DFT results

With PBE0-D4//rev-vdW-DF2, we obtain for gaseous PbC9H25NOSi2 in the saturated vapor over solid Pb2(hmds)2(OiPr)2 (molecular crystal in the P1̄ structure, primitive cell of 1 formula unit) (remark: the same calculation in rev-vdW-DF2 missed its lab check on differences between like compounds; melting and decomposition are ignored; this method overstates metal-organics' vapor pressures, on average over tenfold) a vapour-phase mole fraction at the temperature where the vapour pressure reaches 1 Torr of 0.0023. Calculations on gaseous LaC14H19O in the saturated vapor over solid La2(OtBu)2(C5H5)4 (molecular crystal, space group P21/c, Z = 2 in the primitive cell, hypothetical structure based on the Er analogue) with r²SCAN+rVV10//rev-vdW-DF2 (remark: the same calculation in rev-vdW-DF2 missed its lab check on differences between like compounds; melting and decomposition are ignored; a very soft mode may overstate the entropy and pressure) yield a vapour-phase mole fraction at the temperature where the vapour pressure reaches 1 Torr of 0.29. Calculations on gaseous InC6H16NO in the saturated vapor over solid In2(C2H6NO)2(Et)4 (C2H6NO has SMILES NCC[O-]) (molecular crystal, space group P21/c, Z = 2 in the primitive cell, hypothetical structure based on the Al analogue) with PBE0-D4//rev-vdW-DF2 (remark: the same calculation in rev-vdW-DF2 missed its lab check on differences between like compounds; melting and decomposition are ignored; this method overstates metal-organics' vapor pressures, on average over tenfold) yield a vapour-phase mole fraction at the temperature where the vapour pressure reaches 1 Torr of 0.00028. Calculations on gaseous AgC10H19N2 in the saturated vapor over solid Ag2(C10H19N2)2 (C10H19N2 has SMILES CC(C)(C)N=C1CCC(C)(C)[N-]1) (molecular solid crystallizing in P21/c, primitive cell containing 2 formula units) with rev-vdW-DF2 (remark: this method missed its lab check on differences between like compounds; melting and decomposition are ignored; this method overstates metal-organics' vapor pressures, on average over tenfold; a very soft mode may overstate the entropy and pressure; this functional's sublimation energies depend on the pseudopotentials) yield a vapour-phase mole fraction at the temperature where the vapour pressure reaches 1 Torr of 1.9e-10. Calculations on gaseous Al2(hmds)2(Me)2(NH2)2 in the saturated vapor over solid Al2(hmds)2(Me)2(NH2)2 (molecular crystal, space group P21/c, Z = 2 in the primitive cell, hypothetical structure based on the Ga analogue) with rev-vdW-DF2 (remark: this method missed its lab check on differences between like compounds; melting and decomposition are ignored; this method overstates metal-organics' vapor pressures, on average over tenfold; a very soft mode may overstate the entropy and pressure; this functional's sublimation energies depend on the pseudopotentials) yield a vapour-phase mole fraction at the temperature where the vapour pressure reaches 1 Torr of 1.